When n-type conduction in PrPt<sub>3</sub>B (space group P4mm) is calculated with hybrid DFT (HSE06), the thermoelectric power at 900 K and a carrier density of 1e+18 cm⁻³ is 1 μV/K, the thermoelectric power at 900 K and a carrier density of 1e+19 cm⁻³ is 1 μV/K, the thermoelectric power at 900 K and a carrier density of 1e+20 cm⁻³ is 0 μV/K and the thermoelectric power at 900 K and a carrier density of 1e+21 cm⁻³ is -4 μV/K.